PBEsol gives rhombohedral Ag2MgC2O6 [R-3] an elastic stiffness c11 of 174.6 GPa, an elastic stiffness c12 of 78.45 GPa, an elastic stiffness c13 of 70.86 GPa, an elastic stiffness c33 of 93.85 GPa and an elastic stiffness c44 of 0.44 GPa.

PBEsol gives trigonal Cd2HgZnS4 [P3m1] (40% unlike-species pairs, P3m1 ordering) an a-axis lattice constant of 4.040 Å, a cell length c of 13.33 Å, a theoretical density of 5.456 g cm⁻³ and an average nearest-neighbor distance ⟨dNN⟩ of 2.451 Å.

r2SCAN gives a sheet of BaIn2Te4 (on the lattice of BaBi2Te4) (remark: doubtful) a harmonic average of the effective mass of holes over crystal directions of 0.389 m_e.

PBE+U gives hexagonal Sr3Cr2MoO9 [P63/mmc] a formation enthalpy of -2.73 eV atom⁻¹.